compound, space group, theory, volume [Å^3/atom]
Sc3Au2Si4, C2/m, PBEsol, 17.0